formula, space group, case, functional, remark, result
Sc3GaAl2N6, Pm, "neutral Sc vacancy (site 1 of 3), 24-atom cell", DD-r²SCANH, "doubtful: the moment doesn't fit the electron count, so bands are partly filled on this k-mesh", calculated largest energy gap near the Fermi level 1.576 eV; calculated HOMO-LUMO energy gap ΔEHL 0.000 eV; total magnetic moment per cell 2.75 μ_B; max. atomic spin moment ms 0.654 μ_B
CaAgCu4, F-43m, "neutral Ag-on-Ca antisite, 24-atom cell", r²SCAN, -, mean outward relaxation of the nearest neighbours around the defect -0.059 Å; maximum change in position of a host atom 0.066 Å
NiCu3Al, R3m, -, GGA-PBEsol, -, enthalpy of formation 0.00 eV atom⁻¹
ordered Mg0.4Cd0.6S0.8Te0.2(11-20) slab, R3m, film 8.3 angstroms in thickness, optB88-vdW, -, conduction band minimum below the vacuum level 3.94 eV
LaIr2PdAl4(10-10) slab, R-3m, film 3.7 angstroms in thickness, GGA-PBEsol, -, calculated band gap 0.00 eV
Cr, Pm-3n, "Lu substituting for Cr (14-fold site), 6.25% Lu", r²SCAN-L, -, electronic DOS in a window of about ±0.4 eV centered on the Fermi energy 0.954 states/eV per atom
YPt2Sn(10-10) slab, P6_3/mmc, film 7.8 angstroms in thickness, r²SCAN+rVV10+SOC, -, electron work function 3.91 eV
Hf3Ta3W2C8, P2/m, -, HISS+SOC, -, electronic DOS in a window of about ±0.4 eV centered on the Fermi energy 0.224 states/eV per atom
NaCl-type NpN, -, "substitutional yttrium impurity at the neptunium site, site fraction 1/16", GGA-PBEsol, -, electronic DOS in a window of about ±0.4 eV centered on the Fermi energy 1.939 states/eV per atom; near-EF spin polarization 67.65 %; total magnetic moment per cell 42.14 μ_B; max. atomic spin moment ms 2.387 μ_B
LiTiNO, Pmmn, "neutral vacant oxygen site, 32-atom supercell, referenced to the pure elements", MS-PBEl, doubtful: it includes the strain energy of another functional's geometry, formation energy 5.70 eV
MgLu2Ge2, P4/mbm, "substitutional indium impurity at the germanium site, site fraction 1/12", GGA-PBEsol, -, electronic DOS in a window of about ±0.4 eV centered on the Fermi energy 0.344 states/eV per atom
Ti2RuZn, P4/mmm, "substitutional aluminum impurity at the zinc site, site fraction 1/8", OFR2, -, electronic DOS in a window of about ±0.4 eV centered on the Fermi energy 0.557 states/eV per atom